SrScSn [P4/nmm], (1 0 0) face, 9.5 Å slab / DFT-PBEsol / vacuum work function: 3.16 eV
YRh2B2C [I4/mmm], (1 0 0) face, 3.7 Å slab / SCAN+rVV10 / vacuum work function: 4.25 eV
Ir3Zn [I4/mmm], (1 0 0) face, 7.6 Å slab / DFT-HSE06 / vacuum work function: 5.17 eV
ScTiNi [P-62m], (10-10) face, 14.5 Å slab / DFT-HSE06 / vacuum work function: 3.41 eV
RuCoNi [I4mm], (110) surface, 10.8 Å film / DFT-r2SCAN / vacuum work function: 4.62 eV
LaAuZn2 [Cmcm], (0 0 1) face, 13.5 Å slab / BEEF-vdW / vacuum work function: 4.04 eV
Ta3W5 [P4/mmm], (110) surface, 9.0 Å film / HISS / vacuum work function: 4.92 eV
LaCo2Ga5 [Immm], (100) surface, 4.0 Å film / r²SCAN+rVV10 / vacuum work function: 3.93 eV
FePdNi4 [C2/m], (1 1 0) face, 12.8 Å slab / DFT-HSE06 / vacuum work function: 4.40 eV
CrPdAs [Pnma], (0 1 0) face, 3.8 Å slab / r²SCAN+SOC / vacuum work function: 4.63 eV
Ni4Cu3Zn [I4/mmm], (100) surface, 9.9 Å film / SOGGA / vacuum work function: 4.99 eV
Ti5Zn2Al [I4/mmm], (1 0 0) face, 5.9 Å slab / DFT-r2SCAN / vacuum work function: 3.84 eV